{"formula": "TaW4Mo4", "sg": "I4/mmm", "xc": "optB88-vdW", "density of states within about 0.2 eV of the Fermi level [states/eV per atom]": 0.490}
{"formula": "Y2Au6Al", "sg": "C2/m", "xc": "LDA (VWN)", "density of states within about 0.2 eV of the Fermi level [states/eV per atom]": 0.387}
{"formula": "Ti2CoPd2Si4", "sg": "P-3m1", "case": "lattice parameters set to Ti2CoNi2Si4 values", "xc": "DFT-r2SCAN", "density of states within about 0.2 eV of the Fermi level [states/eV per atom]": 0.534, "shear modulus (Hill average) [GPa]": 39.57, "Young's modulus (Hill average) [GPa]": 112.8, "elastic constant C11 [GPa]": 343.9, "elastic constant C12 [GPa]": 226.4, "elastic constant C13 [GPa]": 198.8}
{"formula": "Rh3Zn2As", "sg": "P-3m1", "case": "lattice parameters set to Rh3Zn2Sb values", "xc": "PBEsol+SOC", "density of states within about 0.2 eV of the Fermi level [states/eV per atom]": 0.399}